Within RPBE, Bi substituting for Al at the Σ7 (321)[-111] symmetric tilt grain boundary in fcc Al (GB coverage: 1 Bi/(0.30 nm²), loading: tension along the GB normal, T: 0 K, lateral lattice: fixed, bicrystal: 52 sites, min. width: 4.9 Å, GB spacing: 14 Å) (remark: not checked against measurements; a rearranged structure's, as it gave way in part first, so it may depend much on the loading steps; usually a few % past an instability) is found to have a theoretical strength σ_th (maximum normal stress in tension) of 6.1 GPa.